First-principles data

## Ga₅N₂P₃ in R3m, #160
PET-MAD-S 1.6+D3(BJ) (machine-learned potential) results
formation energy: -0.4 eV/atom

## CuCd₂GaS₄ in I-4, #82
DFT (LDA) results
formation energy: -0.7 eV/atom

## YScAg₄ in C2/m, #12
DFT-PBEsol results
formation energy: -0.3 eV/atom

## ZrMnCoGe in F-43m, #216
DFT-PBEsol results
formation energy: -0.4 eV/atom

## Hg₃BiClI₂ in Pm, #6
PBEsol+SOC results
formation energy: -0.3 eV/atom

## Ca3Sb2S4Te2 in R-3m
PET-MAD-S 1.6 (machine-learned potential) results
remark: doubtful: it includes the strain energy of another functional's geometry
formation energy: -1.4 eV/atom

## Ca2LaY in P4mm
WC results
formation energy: 0.0 eV/atom

## ScRh2NiB in P4/mmm
WC results
formation energy: -0.7 eV/atom

## BaTiS₃ in P4mm, #99
MACE-MPA-0 (machine-learned potential) results
formation energy: -1.6 eV/atom

## BaLaHf₂O₆ in P4/mmm, #123
vdW-DF-cx results
remark: doubtful: it includes the strain energy of another functional's geometry
formation energy: -3.5 eV/atom

## Y₅C in R-3m, #166
rVV10 results
formation energy: -0.1 eV/atom

## Pb₂Hg₄Se₃S₃ in P1, #1
hybrid DFT (HSE06) results
remark: doubtful: it relaxed to a cell whose proportions differ from the given one's by over 8%
formation energy: -0.3 eV/atom

## ordered Hf₀.₇₅Ti₀.₂₅Ir in Imm2, #44
PET-OMat-S (machine-learned potential) results
formation energy: -0.9 eV/atom

## La₂InNiB₂N₂ in P-4m2, #115
hybrid DFT (HSE06) results
formation energy: -0.8 eV/atom

## Sc₃As₂S in Immm, #71
DFT-PBEsol results
formation energy: -1.6 eV/atom

## Ag₂AuSbTe₄ in I-42m, #121
DFT-PBEsol results
formation energy: 0.0 eV/atom